First-principles data

Within r²SCAN, scheelite-type ScVO$_4$ (+2% biaxial (110) strain at constant perpendicular cell length) is found to have a frequency of the lowest Γ-point optical mode (negative values denote imaginary frequencies) of 158.6 cm⁻¹, a one-third of the trace of the high-frequency dielectric tensor of 5.459 and a zero-frequency electronic refractive index (directional average) of 2.337. CsRhTe$_2$ (No. 166) was studied in GGA-PBEsol, where its mean atomic volume equals 30 Å³ per atom. BaCuPF (No. 129) was studied in GGA-PBEsol, where its frequency of the lowest Γ-point optical mode (negative values denote imaginary frequencies) equals 66.09 cm⁻¹. Within HSE, WPtCd (P4/nmm) is found to have a D(E) averaged from about 0.2 eV below to about 0.2 eV above E$_F$ of 0.344 states/eV per atom, a G$_H$ of 49.10 GPa, a Young's modulus (Voigt–Reuss–Hill average) of 133.4 GPa, a C$_{11}$ of 398.5 GPa, a C$_{12}$ of 77.56 GPa and a C$_{13}$ of 79.17 GPa. Within HSE, Sc2ZrIn (P4/mmm) (+2% biaxial strain in the (001) plane) is found to have a frequency of the lowest Γ-point optical mode (negative values denote imaginary frequencies) of 113.0 cm⁻¹. Within SevenNet-l3i5 (machine-learned potential), KMgTlF$_4$ (No. 107) is found to have a frequency of the lowest Γ-point optical mode (negative values denote imaginary frequencies) of 61.95 cm⁻¹. Within HSE12s, WHf$_3$Se$_8$ (No. 187) (constrained to the WHf$_3$S$_8$ lattice) is found to have a calculated VBM–CBM gap of 0.0 eV. Within DD-RSH-CAM+SOC, Ag2PbSiS2Se2 (Fmm2) is found to have a calculated smallest valence-to-conduction band gap at the same k-point of 1.971 eV. BaNiF$_6$ (No. 166) was studied in r²SCAN, where its frequency of the lowest Γ-point optical mode (negative values denote imaginary frequencies) equals -44.98 cm⁻¹, its one-third of the trace of the high-frequency dielectric tensor equals 2.884, its zero-frequency electronic refractive index (directional average) equals 1.698 and its double refraction (n$_e$ − n$_o$) equals 0.058. Within SevenNet-0 (machine-learned potential), Mg$_3$BN$_3$ (No. 123) is found to have an E$_{form}$ of -0.9 eV per atom. InSb3SSe5 (Cm) was studied in r2SCAN+D3(BJ)-ATM, where its mean atomic volume equals 27 Å³ per atom. In$_4$SnPb$_3$ (No. 21) was studied in MACE-MPA-0 (machine-learned potential), where its mean atomic volume equals 29 Å³ per atom.